DFT results

HfRuCoGa in F-43m by HSE06 => longitudinal wave velocity of the polycrystalline aggregate 5.573 km/s, transverse wave speed c_T in a polycrystalline solid 3.191 km/s, elastic-constant Debye temperature T_D 435.4 K